Simulation summary

compound & symmetry & method & remark & result \\
\hline
RaAl$_{2}$Sb$_{2}$O$_{7}$ & R32 & r2SCAN & - & conduction-band effective mass 0.92 m_0 \\
C$_{32}$H$_{32}$N$_{2}$O$_{4}$S$_{4}$ & P$\bar{1}$ & HSE06 & - & computed band gap 1.82 eV \\
TiTa$_{2}$Pd & P4mm & r2SCAN & - & volume per atom 16.8 A^3/atom \\
ZrCoAl3 & Pnma & r2SCAN & - & ΔH$_{f}$ -0.48 eV per atom \\
Tm$_{2}$Ni$_{21}$B$_{6}$ & Fm$\bar{3}$m & r2SCAN & - & EFG tensor eigenvalue V$_{zz}$ for Tm 0.00 ×10²¹ V/m²; EFG tensor eigenvalue V$_{zz}$ for B 0.22 ×10²¹ V/m²; asymmetry parameter η of the B EFG tensor 0.00; size of the B NMR quadrupolar coupling C$_{Q}$ 0.211 MHz; B NQR frequency ν$_{NQR}$ (highest line) 0.106 MHz \\
Zr$_{6}$AlSb$_{2}$ & P$\bar{6}$2m & r2SCAN & - & ε$_{1}$ at 633 nm -4.9; imaginary part of the dielectric function at 633 nm 21 \\
Li(O2)4 & R-3m & r2SCAN+rVV10 & - & volume scaling exponent of the magnetic moment 0.20; modulus of hydrostatic compression 22.9 GPa \\
Nb$_{4}$SiC$_{2}$As & P$\bar{6}$m2 & r2SCAN & - & ratio of absorption cross-section to particle volume for a small sphere suspended in water at wavelengths of 400 to 700 nm 12 μm²/μm³; ratio of absorption cross-section to particle volume for a small sphere suspended in water at wavelengths of 700 to 1350 nm 4.0 μm²/μm³ \\
C6H5NO2S3 & P21/c & r2SCAN+rVV10 & - & average QTAIM atomic volume of C 8.3 Å³; average QTAIM atomic volume of H 6.4 Å³; average QTAIM atomic volume of O 18.1 Å³; average QTAIM atomic volume of N 10.7 Å³; average QTAIM atomic volume of S 24.0 Å³ \\
HoPdSn & P$\bar{6}$2m & r2SCAN & - & ΔH$_{f}$ -0.99 eV per atom \\
Fr$_{2}$CrSe$_{2}$ & Ibam & HSE06 & - & computed smallest valence-to-conduction band separation at the same k-point 2.19 eV; computed energy gap including spin-orbit interaction 2.16 eV \\
La$_{3}$Au$_{3}$Zn$_{8}$ & Immm & r2SCAN & - & computed band gap 0.00 eV \\
Y2RuGeSi & C2/m & r2SCAN & - & ΔH$_{f}$ -0.95 eV per atom \\
Mn8N & P42/mnm & r2SCAN & - & volume per atom 13.6 A^3/atom \\
BaCa2CoF8 & P2/m & r2SCAN+U & - & stiffness coefficient c$_{11}$ 94.2 GPa; stiffness coefficient c$_{12}$ 58.0 GPa; stiffness coefficient c$_{13}$ 55.3 GPa; stiffness coefficient c$_{22}$ 132 GPa; stiffness coefficient c$_{23}$ 55.3 GPa; stiffness coefficient c$_{33}$ 154 GPa \\
FeRuRh$_{6}$ & P4/mmm & r2SCAN & metallic, and in good metals electrons carry most of the heat & bulk modulus divided by modulus of rigidity 1.72; speed of longitudinal sound waves 6.33 km/s; transverse elastic wave velocity v$_{t}$ 3.62 km/s; average sound velocity 4.02 km/s; Debye temperature 502 K; minimum lattice thermal conductivity 1.3 W/mK \\
Cs$_{2}$Ge$_{2}$S$_{5}$ & C2/c & r2SCAN+rVV10 & - & average QTAIM atomic volume of Cs 38.6 Å³; average QTAIM atomic volume of Ge 12.9 Å³; average QTAIM atomic volume of S 35.2 Å³ \\
Sr3HfRuO7 & I4mm & r2SCAN & - & average Sr Bader charge 1.62 e; average Hf Bader charge 2.66 e; average Ru Bader charge 1.82 e; average O Bader charge -1.33 e \\
La$_{2}$Pd$_{4}$Pt$_{2}$P & I4/mmm & r2SCAN & - & ratio of absorption cross-section to particle volume for a small sphere suspended in water at wavelengths of 400 to 700 nm 15 μm²/μm³; ratio of absorption cross-section to particle volume for a small sphere suspended in water at wavelengths of 700 to 1350 nm 6.8 μm²/μm³ \\
Mg$_{2}$Pt$_{9}$Sb & P4/mmm & r2SCAN & - & EFG tensor eigenvalue V$_{zz}$ for Mg -0.05 ×10²¹ V/m²; asymmetry parameter η of the Mg EFG tensor 0.00; size of the Mg NMR quadrupolar coupling C$_{Q}$ 0.237 MHz; Mg NQR frequency ν$_{NQR}$ (highest line) 0.071 MHz; EFG tensor eigenvalue V$_{zz}$ for Sb 6.61 ×10²¹ V/m²; asymmetry parameter η of the Sb EFG tensor 0.00 \\
La$_{2}$BiS & R$\bar{3}$m & r2SCAN+rVV10 & - & color coordinate L* 64; CIELAB a* -7; CIELAB yellow-blue coordinate b* -2; chroma C* 7 \\
BaMnCuAs$_{2}$ & I$\bar{4}$m2 & r2SCAN & - & orbital-resolved DOS at E$_{F}$ for Ba 5d (eV⁻¹ per Ba atom) 0.16; orbital-resolved DOS at E$_{F}$ for Mn 3d (eV⁻¹ per Mn atom) 0.16; orbital-resolved DOS at E$_{F}$ for Cu 3d (eV⁻¹ per Cu atom) 0.12; orbital-resolved DOS at E$_{F}$ for As 4s (eV⁻¹ per As atom) 0.010; orbital-resolved DOS at E$_{F}$ for As 4p (eV⁻¹ per As atom) 0.36 \\
LaInAl & P-6m2 & r2SCAN & - & average QTAIM atomic volume of La 25.7 Å³; average QTAIM atomic volume of In 36.3 Å³; average QTAIM atomic volume of Al 20.6 Å³ \\
InPSeS$_{3}$ & P1 & r2SCAN+rVV10 & - & ΔH$_{f}$ -0.45 eV per atom \\
SrLaPd$_{2}$P$_{2}$ & P6$_{3}$/mmc & r2SCAN & - & d$_{NN}$(Pd–P) 2.43 Å; d$_{NN}$(La–P) 3.18 Å; d$_{NN}$(Sr–Pd) 3.26 Å \\
Mg$_{6}$Ni & P$\bar{1}$ & r2SCAN & - & stiffness coefficient c$_{45}$ -6.9 GPa; stiffness coefficient c$_{46}$ 7.3 GPa; stiffness coefficient c$_{56}$ -1.7 GPa \\
GdCoC$_{2}$ & Amm2 & r2SCAN & - & magnetization 1.66 T; spin polarisation at the Fermi level 32 % \\
Ca$_{2}$PdCu$_{3}$Ga$_{4}$ & P$\bar{4}$m2 & r2SCAN & - & electron occupation of the 4d subshell per palladium atom 9.3; normalized first moment of the occupied Pd 4d projected density of states about E$_{F}$ -3.50 eV; electron occupation of the 3d subshell per copper atom 9.7; normalized first moment of the occupied Cu 3d projected density of states about E$_{F}$ -3.33 eV; electron occupation of the 4s subshell per gallium atom 1.4; normalized first moment of the occupied Ga 4s projected density of states about E$_{F}$ -6.38 eV \\
Ba$_{3}$Ga$_{3}$Ge$_{2}$ & Cmcm & r2SCAN & - & ratio of absorption cross-section to particle volume for a small sphere suspended in water at wavelengths of 400 to 700 nm 15 μm²/μm³; ratio of absorption cross-section to particle volume for a small sphere suspended in water at wavelengths of 700 to 1350 nm 5.5 μm²/μm³ \\
Ti$_{4}$CrSb$_{2}$ & I4/mcm & r2SCAN & - & resistivity × MFP, worst axis 164 ×10⁻¹⁶ Ω m²; current spin polarisation P -12 % \\
Ni2PtCu & I-4m2 & r2SCAN & - & interband ε$_{2}$ averaged over 800–2500 nm 56 \\
LuHCl2 & P63/mmc & r2SCAN+rVV10 shifted to the HSE06 gap & - & static index of refraction (electronic only) 1.98; high-frequency dielectric constant ε$_{∞}$ 3.92; refractive index at a wavelength of 589 nm 2.02; optical anisotropy Δn in the long-wavelength limit 0.099; Δn at 589 nm 0.111; Abbe value 36 \\